r2SCAN gives monoclinic BiO<sub>5</sub>P (C2/c) a specific capacity Q for Li at potentials ≥ 1.5 V of 419 mAh/g and a volume change on Li uptake down to 1.5 V of 43 %.
r²SCAN+U predicts that monoclinic FeCaF<sub>6</sub> (Cc) (metal: Li, role: cathode, start: crystal) has a specific capacity Q for Li at potentials ≥ 1.5 V of 511 mAh/g and a volume change on Li uptake down to 1.5 V of 5 %.